Calculated properties

According to rev-vdW-DF2, atomic H adsorbed on Si-terminated IrSi(011) (axes b < a < c) precovered with 4.4 PF3 per nm² (surface cell area 1.57 nm²) has a nearest surface Ir distance from adsorbate H of 1.80 Å.